We ran r²SCAN on Ca2Rh3Si in P6_3/mmc and found that its per-atom electron population of the occupied Rh(4d) states is 8.6, its centroid of the occupied Rh 4d PDOS (E_F = 0) is -2.22 eV, its per-atom electron population of the occupied Si(3p) states is 2.8 and its centroid of the occupied Si 3p PDOS (E_F = 0) is -3.83 eV.
We ran r²SCAN on La3Ru2Ga2 in P21/m and found that its per-atom electron population of the occupied La(5d) states is 2.1, its centroid of the occupied La 5d PDOS (E_F = 0) is -2.02 eV, its per-atom electron population of the occupied La(4f) states is 0.2, its centroid of the occupied La 4f PDOS (E_F = 0) is -1.44 eV, its per-atom electron population of the occupied Ru(4d) states is 7.4 and its centroid of the occupied Ru 4d PDOS (E_F = 0) is -1.89 eV.
We ran r2SCAN+rVV10 on C16H16BClFeO3 in P-1 and found that its per-atom electron population of the occupied C(2p) states is 2.8, its mean energy of the filled carbon 2p states measured from the valence band edge is -4.62 eV, its per-atom electron population of the occupied O(2p) states is 4.4, its mean energy of the filled oxygen 2p states measured from the valence band edge is -5.45 eV, its per-atom electron population of the occupied Cl(3p) states is 5.3 and its mean energy of the filled chlorine 3p states measured from the valence band edge is -2.89 eV.
We ran r2SCAN+rVV10 on Ba5Cd2Sb4O2 in C2/m and found that its per-atom electron population of the occupied Sb(5p) states is 4.5, its mean energy of the filled antimony 5p states measured from the valence band edge is -2.02 eV, its per-atom electron population of the occupied O(2p) states is 5.3 and its mean energy of the filled oxygen 2p states measured from the valence band edge is -2.51 eV.
When nickel silicate hydroxide in P31m is calculated with r2SCAN+U+rVV10, the per-atom electron population of the occupied Ni(3d) states is 8.2, the mean energy of the filled nickel 3d states measured from the valence band edge is -2.45 eV, the per-atom electron population of the occupied H(1s) states is 0.3, the mean energy of the filled hydrogen 1s states measured from the valence band edge is -6.88 eV, the per-atom electron population of the occupied Si(3p) states is 0.9 and the mean energy of the filled silicon 3p states measured from the valence band edge is -6.69 eV.
We ran r²SCAN on Pd2AgGa8 in C2/m and found that its per-atom electron population of the occupied Ga(4p) states is 1.9 and its centroid of the occupied Ga 4p PDOS (E_F = 0) is -4.02 eV.
When Ni3SiP in Pmc2_1 is calculated with r²SCAN, the per-atom electron population of the occupied Ni(3d) states is 8.9, the centroid of the occupied Ni 3d PDOS (E_F = 0) is -2.67 eV, the per-atom electron population of the occupied Si(3p) states is 3.0, the centroid of the occupied Si 3p PDOS (E_F = 0) is -4.63 eV, the per-atom electron population of the occupied P(3p) states is 3.6 and the centroid of the occupied P 3p PDOS (E_F = 0) is -4.60 eV.
We ran r2SCAN+U on NaMnInF6 in P4_2nm and found that its per-atom electron population of the occupied F(2p) states is 5.7 and its mean energy of the filled fluorine 2p states measured from the valence band edge is -3.93 eV.
We ran r2SCAN+rVV10 on C16H10S2 in P-1 and found that its per-atom electron population of the occupied C(2p) states is 3.1, its per-atom electron population of the occupied H(1s) states is 0.7, its mean energy of the filled hydrogen 1s states measured from the valence band edge is -6.42 eV, its per-atom electron population of the occupied S(3p) states is 4.1 and its mean energy of the filled sulfur 3p states measured from the valence band edge is -3.26 eV.
When LuVF7 in P2_1/m is calculated with r2SCAN+U, the per-atom electron population of the occupied F(2p) states is 5.5 and the mean energy of the filled fluorine 2p states measured from the valence band edge is -3.86 eV.
We ran r²SCAN on SrNi2Si in Pmmn and found that its per-atom electron population of the occupied Ni(3d) states is 9.0, its centroid of the occupied Ni 3d PDOS (E_F = 0) is -2.09 eV, its per-atom electron population of the occupied Si(3p) states is 3.5 and its centroid of the occupied Si 3p PDOS (E_F = 0) is -3.57 eV.
When La2WO6 in P2_12_12_1 is calculated with r²SCAN, the per-atom electron population of the occupied La(5d) states is 1.1, the mean energy of the filled lanthanum 5d states measured from the valence band edge is -2.49 eV, the per-atom electron population of the occupied La(4f) states is 0.2, the mean energy of the filled lanthanum 4f states measured from the valence band edge is -1.44 eV, the per-atom electron population of the occupied W(5d) states is 3.0 and the mean energy of the filled tungsten 5d states measured from the valence band edge is -3.95 eV.